Within HSE06@PBE, a two-dimensional structure of WO₂Br₂ (tungsten(VI) dioxydibromide) [Pmma, No. 51] (2 layers thick) is found to have a theoretical VBM–CBM gap of 1.84 eV.
Within r²SCANh, In4Sb3As [P-43m] is found to have a theoretical VBM–CBM gap of 0.44 eV.